DFT results

At the GGA-PBEsol level, Be on In's site in bixbyite In2O3 [Ia-3] (C2-symmetric In site, charge +3, Be relaxed off the site) shows a distance from Be to O (the 4th nearest O among the neighbors of Be and of its starting site) of 1.80 Å, a stretching force constant between Be and O (the 4th nearest O among the neighbors of Be and of its starting site) of 2.3 eV/Å², a distance from Be to O (the 5th nearest O among the neighbors of Be and of its starting site) of 2.67 Å, a stretching force constant between Be and O (the 5th nearest O among the neighbors of Be and of its starting site) of 0.4 eV/Å², a distance from Be to O (the 6th nearest O among the neighbors of Be and of its starting site) of 2.69 Å and a stretching force constant between Be and O (the 6th nearest O among the neighbors of Be and of its starting site) of 0.5 eV/Å².